crystal & symmetry & case & theory & remark & result \\
\hline
AlN & - & Ca_Al center, charge 0, spin 1/2, about Cs symmetry, nucleus: Al with 4 N at 1.86 to 1.90 Å, 1.9 Å from the atom with the most spin, mean of 2 alike & PBEsol on HSE06 geometries & - & aluminum-27 nuclear quadrupole coupling eQV_zz/h 4.83 MHz; spin-up minus spin-down electron count in the atom's Voronoi cell -0.002 electrons \\
tetragonal (P42/nmc) Hf₀.₅Zr₀.₅O₂ with Se on 1.56% of the anion sites & - & cell and ions relaxed to zero stress, single Hf₁₆Zr₁₆O₆₃Se SQS cell & r2SCAN+rVV10 & the tetragonal cell is distorted, and is tetragonal only on average & crystal volume per cation-sublattice site 34.19 Å³ \\
h-BN & - & B_N–Si_B complex, at the measured lattice, charge 0, spin 1/2, about Cs symmetry, nucleus: Si with 2 N at 1.66 Å and 1 B at 1.76 Å, part of the defect, 1.76 Å from the atom with the most spin & DFT-HSE06 & the isotropic part lacks core polarization & ²⁹Si HFC A_xx (principal value of smallest magnitude) 5.91 MHz; ²⁹Si principal hyperfine coupling constant (intermediate in magnitude) 10.5 MHz; largest-magnitude principal value of the ²⁹Si hyperfine tensor -49.9 MHz \\
zero-bias junction of w-Al₀.₆₇Sc₀.₃₃N(0001) with Ti-terminated TiN(111) on both sides & - & 8 cation planes thick, ordered alloy with zigzag chains of the rarer cation, rock-salt TiN strained to fit the film, abrupt single-domain model, with Ru in place of the metal of the electrode's first plane at its top interface, polarized toward the top interface, at the interface that the polarization points toward & r2SCAN+rVV10 & not checked against measurements; the electrode is strained by up to 5.6% & areal density of Sc(film)–Ru(electrode) contacts 14.5 per nm²; smallest interatomic separation between film-side Sc and electrode-side Ru 2.78 angstrom; average length of interfacial contacts between Sc atoms of the film and Ru atoms of the electrode 3.25 angstrom \\
bulk GaP (F-43m) in which 3.12% of the gallium sites are occupied by thallium (impurity density 7.7×10²⁰ cm⁻³) & - & periodic dopant array, charge state q = 0, cell fixed to the undoped r2SCAN lattice, local symmetry -43m & DFT-r2SCAN & not checked against measurements & mean radius R_1 of the first coordination shell of Tl 2.533 angstrom; deviation of the thallium position from the ideal site 0.00 angstrom; average bond length of the replaced host atom before doping 2.361 angstrom \\
interstitial H in a non-crystalline In-Sn-Zn mixed oxide (In:Sn:Zn = 3:1:2 by moles of metal) & - & sample #5, 145 atoms & HSE06 (relaxed in HSE06) & a learned potential made the glass; the activation energy is too high, to judge by measurements on In-Ga-Zn oxides & percolation barrier for migration, referenced to the deepest site, charge +1 1.24 eV \\
α-quartz SiO2 & P3221 & S on O's site next to interstitial F, charge 0, spin 1/2, about C1 symmetry, nucleus: S with 1 Si at 2.09 Å, part of the defect and with the most spin & PBEsol on HSE06 geometries & - & quadrupole coupling constant (QCC) eQV_zz/h for sulfur-33 -36.3 MHz; spin-up minus spin-down electron count in the atom's Voronoi cell 0.768 electrons \\
cobalt replacing nickel at a Σ5 (210)[001] symmetrical tilt boundary in CsCl-structured NiAl & - & areal solute density 5.45 atoms/nm² & r2SCAN + Landauer transport & this method missed its lab check on pure metals' clean boundaries; the solute hardly binds there; the solute's site lies off the boundary plane; what a magnetic solute adds depends strongly on the functional; the functionals differ on the solute's moment; may not be converged & additional specific resistance due to the solute 0.35 fΩ m²; resistance-area product 1.17 fΩ m²; 1 − T̄ (T̄ = mean electron transmission probability) 54.3 %; Landauer conductance divided by cross-sectional area 0.4649 ×10¹⁵ S/m² \\
V_O near the interface of orthorhombic HfO₂ with its (100) face on amorphous SiO₂ & - & 3.0 Å inside o-HfO₂ from interface #1, site with 4 Hf neighbours & DFT-HSE06 & one site in one model & total spin moment in charge state -2 0.00 μ_B; shortest Hf-Hf distance across the vacancy in charge state -2 3.28 angstrom \\
In-Zn-O in the amorphous phase (In:Zn at. ratio 1:2) & - & Zn atom (bonded to 4 O at 1.95 to 2.03 Å) (the lower in coupling of 2 such), quenched sample no. 3, free of defects & HSE06 on r2SCAN geometries & such values missed their lab check; a learned potential made the glass & zinc-67 quadrupolar coupling C_Q 15.1 MHz \\
reaction Ru(dmpd)2* → Ru(CH3C(CH)CHC(CH2)CH3)(dmpd)* + H* on Ru(0001) precovered with 1.3 dmpd per nm² & - & 1.59 nm² cell, dmpd: 2,4-dimethylpentadienyl & rev-vdW-DF2 & - & stretched C-H bond length in the TS geometry (bond breaking) 1.54 angstrom; transition-state imaginary-mode wavenumber with immobile slab atoms, sign dropped 822 1/cm; Bader charge on the adsorbate in the transition state (net) -0.42 e; ZPE correction to the forward barrier -0.17 eV \\
Ga-Zn-O in the amorphous phase (Ga:Zn at. ratio 5:1) & - & Zn atom (bonded to 5 O; to 4 O without the defect; 2.95 Å from the defect) at interstitial H (charge -1; as a hydroxyl; nearest metals Ga at 2.4 Å, Ga at 2.6 Å, Zn at 2.6 Å, Ga at 2.7 Å and Zn at 2.9 Å) & LAK on r2SCAN geometries & such values missed their lab check; a learned potential made the glass; metals trap two of the electrons; includes a lasting rearrangement of the glass; the sign means little, as η is near 1 & zinc-67 quadrupolar coupling C_Q -19.9 MHz \\
hexagonal NbSi₂ & P6₂22, #180 & Pᵢ diffusion, path involves Si kick-out, forming P_Si & DFT-r2SCAN & not checked against measurements & classical energy barrier to three-dimensional migration (no ZPE) 0.98 eV; migration energy for three-dimensional diffusion including zero-point energy 0.96 eV \\
intermediate in the aqueous cleavage of the Si-Si bond of SiH(SiH3)F-SiH3 (a cluster model of silicon) by OH⁻ with N(CH3)4⁺ & - & 3 further explicit waters, etchant at 1 mol/L, its parts already together, associative path; at this point: adduct & B3LYP-D4/C-PCM & - & d(Si–Si) for the bond to the leaving group 2.344 angstrom; new-bond length d(Si–O) 1.718 angstrom; entering group–reaction centre–leaving group bond angle 107 ° \\
Co diffusion within the Σ5 symmetric tilt grain boundary with (210) boundary plane and [001] tilt axis in fcc Ir & - & - & DFT-PBEsol & the same calculation in r2SCAN missed its lab check & vacancy-mediated migration barrier of substitutional Co on Ir sites along [001], as an Co–vacancy pair 1.69 eV; vacancy-mediated migration barrier of substitutional Co on Ir sites along [12̄0], as an Co–vacancy pair 2.04 eV; cobalt interstitial or interstitialcy migration barrier in the [001] direction 1.96 eV; cobalt interstitial or interstitialcy migration barrier in the [12̄0] direction 2.68 eV \\
tetragonal TiAl₃ & I4/mmm, #139 & niobium diffusing by the vacancy mechanism, from Nb_Al plus V_Al, ground-state pair has Nb moved to the Ti sublattice, rich-limit chemical potentials from the elements or vanishing vacancy formation energy, competing compounds neglected & DFT-r2SCAN & this method missed its lab check; diffusion in real samples may be far faster & diffusion activation energy at the equilibrium vacancy concentration under Ti-rich conditions 3.07 eV; diffusion activation energy at the equilibrium vacancy concentration under Al-rich conditions 3.65 eV \\
short-circuited Pd(110)/Hf₀.₅Zr₀.₅O₂(001)/Pd(110) capacitor with a polar Pca2_1 film & - & 8 cation planes thick, ordered alloy, fcc Pd strained to fit the film, abrupt single-domain model, polarization counted from cubic fluorite, polarized from bottom to top, with one O moved from the film's outermost layer into the electrode at the bottom interface, one per 79 Å², neutral cell & r2SCAN+rVV10 & not checked against measurements; an electrode reconstructed; the defect may be spread over several sites & electrons transferred from defect to bottom-electrode atoms (Bader) -0.21; Bader electron transfer from the defect to the top electrode atoms 0.13; Bader charge, displaced O atom -0.80 e; z-depth of the moved O relative to the electrode's first metal plane (positive into the electrode) 1.05 angstrom \\
amorphous In-Ga-Zn oxide (In:Ga:Zn = 5:1:6) & - & O atom (bonded to 3 In and 1 Zn; 3.90 Å from the defect) at an O vacancy holding one H (charge +1; as H on metal; the missing O was bonded to 4 Zn; nearest metals Zn at 1.9 Å, Zn at 1.9 Å, Zn at 1.9 Å, Zn at 2.2 Å and Ga at 3.4 Å) & DFT-r2SCAN & not checked against measurements; a learned potential made the glass; without the cell's charged background, about 0.2 eV higher per unit of positive charge; with the core hole its sign may differ & initial-state O 1s core-level binding energy shift relative to the O average in the defect-free film -0.37 eV; initial-state ΔBE(O 1s) vs. the same atom without the defect 0.01 eV \\
hydroxylated m-HfO₂(1̄11) surface with terminal OH, bridging OH and H₂O coverages of 2.3, 2.3 and 2.3 nm⁻² & - & C atom (bonded to 3 H and N; one of 4 alike) of intact adsorbed Hf(NEtMe)4, 0.76 nm⁻² coverage & PBEsol ΔSCF on r2SCAN+rVV10 geometries & not checked against measurements; at best metastable, as a reacted form is lower; a bond of the surface opens & carbon 1s core-electron binding-energy shift relative to C bonded to 3 H and N in gaseous Hf(NEtMe)4, averaged over 4 such atoms -0.88 eV \\
2H-MoTe₂ & - & substitutional vanadium impurity at the molybdenum site & DFT-HSE06 & this method missed its lab check & most positive stable charge state 0.00 e; lowest thermodynamically stable charge state -1 e \\
Si₂H₆* scission to SiH₃SiH₂* + H* on Si-terminated CoSi₂ (111) precovered by 4.0 C5H5 (Cp) nm⁻² & - & simulation cell of 1.49 nm² in the surface plane & optB88-vdW//rev-vdW-DF2 & the same calculation in rev-vdW-DF2 missed its lab check on clean surfaces' barriers; the layer has a lower arrangement that the search missed & reaction barrier measured from the adsorbed reactant 1.19 eV; apparent activation barrier, referenced to the gas-phase reactant 0.65 eV \\
beta-Ga2O3 & C2/m & S on O's site next to a vacancy of Ga, on the Ga site with 4 O neighbours at a mean 1.84 Å and the O site with 3 Ga neighbours at a mean 1.87 Å, net spin 1 μB at charge +2 and 0 μB at charge +1, in a metastable form at charge +1 & DD-r2SCAN & it has rearranged away from the named sites; one charge is never the lowest (negative U); the same atoms are lower as another defect; the host also self-traps holes; such values missed their lab check & E_em^vert (h⁺ capture, initial q = +1) 2.13 eV; vertical hole photoionization energy of the defect in charge state +2 5.40 eV \\
uncharged aqueous species [GeCl₂(H₂O)] & - & trigonal pyramidal, S = 0 & ωB97M-V/SMD//B3LYP-D4 with no outer waters & - & energy of the highest occupied molecular orbital -9.324 eV; energy of the lowest unoccupied molecular orbital (which may be diffuse) 0.698 eV; ΔG_solv (implicit solvent) -77.6 kJ mol⁻¹; molecular dipole moment 8.83 D \\
bare (001) surface of C54-TiSi₂ & - & Cl atom (in Cl3W; bonded to W, and to Ti of the surface; one of 2 alike) of reacted WCl6 (split into Cl3W (on Si and Ti) and 3 × Cl (on Ti)), 0.64 nm⁻² coverage & PBEsol ΔSCF on r2SCAN+rVV10 geometries & its lab check passed, but had no case like this; the thin slab distorts; the surface is metastable, as it has a lower form; other products may be lower & BE(Cl 2p3/2) relative to the Fermi edge with single-line experimental calibration 199.13 eV \\